Al1 W2 [P-3m1, no. 164] by SevenNet-l3i5 (machine-learned potential) -> E_f 0.1 eV atom⁻¹
As5 Ga6 P1 [Cm, no. 8] by SCAN (remark: doubtful: it includes the strain energy of another functional's geometry) -> E_f -0.4 eV atom⁻¹